crystal & symmetry & case & method & Voronoi atomic spin population ρ [electrons] & PAW-sphere s spin population of the atom [electrons] & net p-electron spin within the atom's projector augmented-wave sphere [electrons] & d-projected spin magnetization within the atom's PAW sphere [electrons] \\
\hline
monoclinic HfO2 & P21/c & Sr on Hf's site next to Zr on Hf's site, charge -1, spin 1/2, about C1 symmetry, nucleus: Hf with 7 O at 2.02 to 2.42 Å, 2.03 Å from the atom with the most spin & HSE06 hybrid DFT & -0.016 & -0.001 & -0.001 & -0.015 \\